Formula & Space group & System & Method & Remark & Calculated energy band gap [eV] & experiment \\
\hline
RhAl3 & P63/mmc & (11-20) surface, 4.3 Å film & r2SCAN & - & 0.00 & - \\
monoclinic scandium hafnium carbide ScHf₅C₆(0 1 0) & C2/m, #12 & 9.8 Å film & PBEsol & - & 0.00 & - \\
hexagonal Mo₂CSi(11-20) & P-6m2, #187 & 8.9 Å film & HSE06 & - & 0.00 & - \\
Sc2Pt4AlGe & Amm2 & - & HSE06 & - & 0.00 & - \\
monoclinic Ni-Au-Sn compound NiAu₂Sn₄ & C2/m, #12 & - & r2SCAN+rVV10 & - & 0.00 & - \\
orthorhombic Hg₃STe₂(0 1 0) & Imm2, #44 & 20.1 Å film & LDA & doubtful: the gap is so narrow that the bands may be crossed or inverted & 0.06 & - \\
monoclinic V-Mn compound V₁₀Mn & C2/m, #12 & - & OFR2 & - & 0.00 & - \\
tetragonal Li₂RaSiS₄(1 0 0) & I-42m, #121 & 13.2 Å film & PBEsol & - & 2.67 & - \\
monoclinic lead tin sulfide PbSnS₂(0 1 0) & C2/m, #12 & 4.1 Å film & HISS & - & 2.35 & bulk PbSnS2 (Pnma): optical gap 1.05 eV \\
rhombohedral cesium ytterbium sulfide CsYbS₂(11-20) & R-3m, #166 & 5.9 Å film & HSE06 & 4f levels left out & 2.71 & - \\
orthorhombic GeTiO₄ & Pmmm, #47 & - & PBEsol & - & 1.35 & - \\
rhombohedral potassium scandium sulfide KScS₂ & R-3m, #166 & - & HSE06 & - & 2.82 & - \\
hexagonal Hf-Au-Cu-Zn compound Hf₃AuCu₂Zn₃ & P-62m, #189 & - & r2SCAN+SOC & - & 0.00 & - \\
TaW2S3Se3 & Cm & sheet, 1 layer & HSE06+D3(BJ) & - & 0.00 & - \\
Hf6HgBiPb & P-6 & - & HISS & - & 0.00 & - \\
orthorhombic ordered W₀.₇₅Mo₀.₂₅N(1 1 0) & Pmn2₁, #31 & 8.1 Å film & HSE06 & - & 0.00 & - \\
rhombohedral titanium copper sulfide Ti₃Cu₃S₈ & R-3m, #166 & - & PBEsol+DMFT & - & 0.00 & - \\
NbS2H & R3m & sheet, 1 layer & HSE06+D3 & - & 3.27 & - \\
monoclinic ordered In₀.₈Al₀.₁Ga₀.₁P₀.₆Sb₀.₄ & C2, #5 & - & r2SCAN+rVV10 & - & 0.31 & - \\
tetragonal Pd-Cu compound Pd₄Cu(1 1 0) & I4/mmm, #139 & 7.7 Å film & HSE06 & - & 0.00 & - \\
monoclinic zirconium telluride ZrTe₂ & C2/m, #12 & - & vdW-DF3-opt2 & - & 0.00 & - \\
tetragonal GaAl₂P₂Sb(1 0 0) & I-4m2, #119 & 8.0 Å film & HSE06 & - & 1.29 & - \\
orthorhombic yttrium gallium telluride Y₂GaTe(0 0 1) & Cmcm, #63 & 10.3 Å film & HISS & - & 0.00 & - \\
Nb-Rh-Al compound NbRh₂Al₃ & - & (110)-oriented film, about 8 Å thick (on the ordered crystal's own axes), with Ti for the outermost Al & HSE06 & - & 0.00 & - \\
monoclinic Ru-Rh compound RuRh₄ & C2/m, #12 & - & PBEsol & - & 0.00 & - \\
YGeBi & Cmcm & (001) surface, 10.4 Å film & HISS & - & 0.00 & - \\
orthorhombic calcium aluminum silicide Ca₃Al₂Si₂ & Immm, #71 & - & LDA & - & 0.00 & - \\
CoAgAl & I4mm & - & PBEsol & - & 0.00 & - \\
monoclinic LiFeSi₂O₆(1 1 0) & C2/c, #15 & 12.6 Å film & HLE16 & not the ground state & 1.41 & - \\
monoclinic ordered In₀.₅Ga₀.₅S₀.₂₅Se₀.₇₅ & Pm, #6 & - & HSE06+D3 & - & 1.59 & - \\
orthorhombic Ca-Pd-In compound CaPdIn₂ & Cmcm, #63 & - & PBEsol & - & 0.00 & - \\
monoclinic Pt-Ni-Ga compound Pt₂Ni₈Ga(1 1 0) & C2/m, #12 & 10.4 Å film & HSE06 & - & 0.00 & - \\